First-principles data

B1 Be2 H2 K1 O3 (R32, no. 155) (in the KBe2BO3F2 lattice) was studied in SCAN, where its average electron effective mass equals 0.73 mₑ. Within DFT-r2SCAN, Ge1 K2 Mg1 S4 (I-42m, no. 121) is found to have an average electron effective mass of 0.74 mₑ. Within DFT-r2SCAN, Ag1 Cu1 In1 (I4/mmm, no. 139) is found to have a cell volume per atom of 18.0 Å³/atom. Within DFT-PBEsol, rhombohedral LaAlO3 (R-3c) is found to have a ΔEf of -3.45 eV/atom. Experiment gives it a formation enthalpy of -1801.6 kJ/mol (perovskite, 298 K). Within r2SCAN+D3(BJ), Sn4O4TeS3 (I4mm) is found to have a density of states within about 0.4 eV of the Fermi energy of 0.346 states/eV per atom. Within DFT (LDA), Ag2 Cu1 Sn1 Te4 (C2, no. 5) (remark: doubtful: it includes the strain energy of another functional's geometry) is found to have an energy difference ΔE with respect to the I-42m ordered configuration of -7.173 meV per atom. Within vdW-DF-cx, Sn1 Ta1 (P63/mmc, no. 194) is found to have a lowest optical phonon frequency at Γ (imaginary shown as negative) of -48.44 cm-1. FeNi5 (P4/mmm) was studied in PBEsol+DMFT, where its largest long-lived d-shell local moment in the paramagnetic state equals 2.159 μ_B and its largest unscreened (instantaneous) d-shell local moment equals 2.562 μ_B. lutetium sesquitelluride (Lu2Te3) (R-3m, no. 166) was studied in HSE06+D3(BJ), where its strong-absorption onset (α = 10 μm⁻¹) equals 2.579 eV, its optical reflectivity at a wavelength of 589 nm equals 28.03 %, its index of refraction n for 589 nm light equals 3.250, its extinction coefficient at 589 nm equals 0.004, its index of refraction n for 193 nm light equals 1.766 and its extinction coefficient at 193 nm equals 1.642. Within HSE06+D3, Al6Se5S (P3m1) (+1.5% biaxial strain in the (0001) plane) is found to have a cell volume per atom of 25.2 Å³/atom. Within DFT-HSE06, ordered Ag2Sn0.5Si0.5STe2 (Cm, no. 8) (+3.6% axial strain in the [010] direction) is found to have a computed bandgap energy of 0.89 eV. Within DFT-r2SCAN, Cd4 Mn1 Rh2 (P4/mmm, no. 123) is found to have a ΔEf of -0.08 eV/atom.